DFT results

With r²SCAN, we obtain for IrAuB in Fddd, #70 a formation enthalpy of -0.09 eV atom⁻¹.
With r²SCAN, we obtain for MgZn₂Ga₇ in Cmmm, #65 a bare conduction-electron plasma energy Ep of 6.37 eV, a lowest bare plasma energy over all polarisations of 5.08 eV, a lowest plasmon energy of 13.22 eV, a localised surface plasmon Q factor (−ε1/ε2) for 633 nm light of 0.86, a solar absorptivity of the opaque material of 22 % and a luminous transmittance of a 10 nm thick film of 9 %.
Calculations on α-InCl in P213 with r2SCAN+rVV10 yield an elastic tensor component C11 of 25.4 GPa, an elastic tensor component C12 of 17.9 GPa and an elastic tensor component C44 of 8.0 GPa.
Calculations on Y2Ir2Al in C2/c with r²SCAN yield an unscreened plasma frequency of 2.30 eV, a root-mean-square Fermi velocity of 2.55 ×10⁵ m/s, a resistivity–mean free path product (ρλ) of 27.7 ×10⁻¹⁶ Ω m², a lowest plasma frequency ωp of 1.60 eV, a maximum plasma frequency of 2.87 eV and a ρλ along the most favorable axis of 18.8 ×10⁻¹⁶ Ω m².
With r2SCAN+U, we obtain for RbCoRuF₆ in P1̄, #2 a Co–F nearest-neighbor distance of 1.97 Å, a Ru–F nearest-neighbor distance of 1.97 Å and a Rb–F nearest-neighbor distance of 3.02 Å.
Calculations on CuNi4Se8 in F-43m with r²SCAN yield a bulk modulus B of 64 GPa.
With HSE06, we obtain for C₁₂H₈N₄O₉ in P1̄, #2 a computed E_gap of 3.26 eV.
Calculations on In5Sn7 in Pmm2 with r²SCAN yield a reflectance at 450 nm of 88 %, a reflectance at 550 nm of 88 %, a reflectance at 633 nm of 87 % and a reflectance at 650 nm of 87 %.